DFT results

HSE06 predicts that PtRhB2 in I-4m2 (at 4.5 GPa) has a density of states within about 0.2 eV of the Fermi energy of 0.334 states/eV per atom and a mean carrier speed at the Fermi energy of 6.612 10⁵ m/s.